Calculated properties

formula & system & functional & result \\
\hline
second intermediate in the aqueous cleavage of the Si-O bond of Si(OSi(OH)3)2F-OSi(OH)3 (a cluster model of SiO2) by water & 3 further explicit waters, in pure water, associative path; at this point: adduct & B3LYP-D4/C-PCM & d(Si–O) for the bond to the leaving group 1.670 Å \\
exchange reaction Si(OCH$_3$)$_4$(g) + Si$_2$H$_6$(g) → SiH(OCH$_3$)$_3$(g) + CH$_3$OSiH$_2$SiH$_3$(g) & - & ωB97X-D3(BJ) & distance between the Si and O atoms of the reacting bond in the first reactant 1.63 Å; first-reactant Mayer bond order for the Si–O bond that undergoes reaction 1.21; first reactant's Hirshfeld charge on silicon 0.55 e; length of the silicon–hydrogen bond that reacts in the second reactant 1.49 Å; Mayer bond order in reactant 2 of the Si–H bond involved in the reaction 0.95; second reactant's Hirshfeld charge on the reaction-site silicon atom 0.2 e \\